First-principles data

- RbTiBr<sub>3</sub>(0 0 1) (P-1, triclinic), terminated by RbBr over 2 Br, from the bulk band edges: HSE06 ionisation energy 4.24 eV